Computed values

Compound; Space group; System; Theory; Remark; Result
ZnMgO2; Cmmm; -; r2SCAN meta-GGA; -; bulk elastic modulus 126 GPa
NiPS3; C2/m; neutral S-on-Ni antisite defect, 30-atom cell; vdW-DF2; -; "total magnetization of the cell 2 μB; maximum site-projected spin moment 1.190 μB"
Sn2GeN4; I-42d; -; MACE-MPA-0 (machine-learned potential); doubtful: the cell and its end members may not have kept one structure; energy of mixing ΔE_mix (reference states: Sn3N4 and Ge3N4, both in space group I-43d) -22.85 meV atom⁻¹
Al4InP3As2; Cm; -; PET-OMat-S (machine-learned potential); -; "modulus of rigidity (Hill average) 40.01 GPa; Hill Young's modulus E_H 101.1 GPa; ν (Hill average) 0.263; empirically predicted hardness H_V 6.042 GPa; aggregate compressional wave velocity V_P 6.061 km s⁻¹; transverse acoustic velocity v_T in polycrystalline form 3.438 km s⁻¹"
GeSc2Se2Te2 (100) surface; Imm2; 8.4 Å film; optB88-vdW; -; calculated E_gap 0.49 eV
ZnCdS2 (11-20) surface; P3m1; 7.9 Å film; DFT (PBEsol); -; calculated E_gap 2.15 eV
rhombohedral Bi2Se3; R-3m; atomically thin sheet, 3 layers; PBEsol+D3(BJ); -; ionization potential 5.54 eV
AlGaS3 (010) surface; Cm; 3.6 Å film; PBE+D3(BJ); -; ionization potential 5.37 eV
Al2CO; Ima2; (010) surface, 7.8 Å film; PBEsol+D3(BJ); -; ionization potential 4.22 eV
C49-TiSi2 (100) surface; -; 7.1 Å film; RPBE; doubtful: it includes the strain energy of another functional's geometry; specific surface energy 1.81 J/m²
AuBe5-type ZrNi5; F-43m; Nb substituting for Zr, 1 in 4; DFT (PBE); doubtful; "electronic density of states near the Fermi level (within about 0.4 eV) 1.099 states/eV per atom; spin polarization ratio near the Fermi energy -2.52 %; total magnetization of the cell 0.278 μB"
ZnMg2O3; P-3m1; -; DFT (PBEsol); -; mean atomic volume 9.5 A^3/atom
MoWP2As2; Cm; Te-on-As substitution (5-fold site), 8.33% Te; r2SCAN meta-GGA; -; "unit cell dimension a 11.52 angstrom; lattice parameter b 3.234 angstrom; c lattice constant 5.202 angstrom; ⟨d_NN⟩ (dopant site, 5-fold coordination) 2.636 angstrom; volumetric strain based on volume per atom 1.331 %"
WNbSe3Te; P3m1; Bi-on-Te substitution, 11.1% Bi; rVV10; -; "unit cell dimension a 3.454 angstrom; c lattice constant 13.57 angstrom; ⟨d_NN⟩ (dopant site, 3-fold coordination) 3.091 angstrom; volumetric strain based on volume per atom -0.232 %"
L12 MnNi3 (111) surface; Pm-3m; 8.1 Å film; revPBE; -; "electronic density of states near the Fermi level (within about 0.2 eV) 1.164 states/eV per atom; spin polarization ratio near the Fermi energy -11.01 %; maximum site-projected spin moment 3.439 μB"
Sc2Ge2Se2S3; P3m1; -; DFT-LDA; -; heat of formation -1.16 eV per atom
ThCo2As2; -; (100) film, about 8 Å thick (on the ordered crystal's own axes), with Ru for the outermost Co; r2SCAN meta-GGA; doubtful; electron work function 3.94 eV
Zr3HfO8; Immm; vanadium-on-Zr substitution (site 1 of 2), 1 in 6; DFT (PBEsol); -; "total magnetization of the cell 1 μB; maximum site-projected spin moment 0.985 μB"
LaSi2TaO8; I-4m2; -; r2SCAN meta-GGA; doubtful: it includes the strain energy of another functional's geometry; heat of formation -3.12 eV per atom
Ta3Ge5Si; C2; -; PET-OMAD-S (machine-learned potential); -; heat of formation -0.36 eV per atom
half-Heusler FeTaSb; -; -; WC; doubtful: it includes the strain energy of another functional's geometry; heat of formation -0.36 eV per atom
SnGe7C4; Cm; Ga substituting for C (site 2 of 4), 8.33% Ga; DFT (PBEsol); -; electronic density of states near the Fermi level (within about 0.4 eV) 0.127 states/eV per atom
orthorhombic ZnSb (010) surface; Pbca; 7.7 Å film; DFT (PBEsol); -; specific surface energy 0.44 J/m²
NbWTe4; P-6m2; neutral Te-on-Nb antisite, 24-atom cell, from the pure elements; MACE-MPA-0 (machine-learned potential); doubtful: it includes the strain energy of another functional's geometry; formation enthalpy 2.95 eV